Simulation summary

Compound & Space group & System & Method & Remark & Result \\
\hline
HgZnSeTe & Cc & - & AK13 & - & hole effective mass mh* harmonically averaged over directions 0.223 mₑ \\
Zn4SSe2Te & R3m & - & r2SCAN & - & E_f -0.77 eV/atom \\
HfTiMoPt & P4mm & - & TM & - & volume 16.6 Å^3/atom \\
Na2PtSe2 & Cmc2_1 & [010] axis strained by +2.4%, remaining dimensions unchanged & GW (G0W0@r2SCAN) & - & calculated minimum vertical band gap 2.611 eV \\
Zr2PdN & P6_3/mmc & - & mBEEF & - & density of states within about 0.2 eV of the Fermi energy 0.782 states/eV per atom \\
SrMg6Al2 & P4/mmm & - & OFR2 & - & density of states within about 0.2 eV of the Fermi energy 0.377 states/eV per atom \\
Na2TlPO4 & Imm2 & - & MACE-MPA-0 (machine-learned potential) & - & volume 15.9 Å^3/atom \\
NaLuRuH6 & F-43m & +4.5% shear deformation between [110] and [001] & HISS+SOC & - & calculated minimum vertical band gap 4.727 eV \\
KAlS2 & I-4m2 & - & MACE-MPA-0 (machine-learned potential) & without LO-TO splitting & highest Γ-point phonon frequency 457 cm-1 \\
PbGe3 & R-3m & in the SnGe3 lattice & PBEsol & - & frequency of the lowest Γ-point optical mode (negative values denote imaginary frequencies) 20.12 cm-1 \\
GaBNAs & P-6m2 & - & LDA (VWN) & - & calculated E_gap 0.27 eV \\
RbCu3Se2 & P-3m1 & - & r2SCAN & - & frequency of the lowest Γ-point optical mode (negative values denote imaginary frequencies) 69.02 cm-1; lattice thermal conductivity (κxx + κyy + κzz)/3 at 300 K 1.030 W/mK; lattice thermal conductivity perpendicular to the c axis at 300 K 1.133 W/mK; κL,c(300 K) 0.825 W/mK; average κL at 300 K (isotopically pure) 1.033 W/mK \\